First-principles data

## Ge₂Te₅ in C2/m, at the lattice parameters of Sn₂Te₅
GW (G0W0 from r²SCAN) results
theoretical lowest direct bandgap: 1.067 eV

## antifluorite Li₂O, (110) in-plane biaxial strain of +1.6%
r²SCANh results
theoretical lowest direct bandgap: 6.803 eV

## Al₂CaSrSi₂O₈F₂ in C2
PBE0 results
theoretical lowest direct bandgap: 7.892 eV

## ScCsGeBr₆ in P312, under an applied pressure of 4 GPa
GGA-PBEsol results
theoretical lowest direct bandgap: 2.193 eV